Crystal	Symmetry	Functional	Result
SrCuNiP2 (strontium copper nickel phosphide)	I-4m2	SevenNet-l3i5 (machine-learned potential)	lowest optical phonon at the zone centre (negative if imaginary) 92.67 cm⁻¹
KNa3Cu4S4 (potassium sodium copper sulfide)	C2/m	PET-MAD-S 1.6+D3(BJ) (machine-learned potential)	shear modulus (Hill average) 32.13 GPa; Young's modulus (Hill average) 79.76 GPa; highest zone-centre vibration of the computed cell 351.6 cm⁻¹; energy of mixing from KCuS and NaCuS in the P63/mmc structure 13.93 meV/atom; Poisson's ratio (Hill average) 0.241; longitudinal speed of sound in a polycrystal 5.017 km/s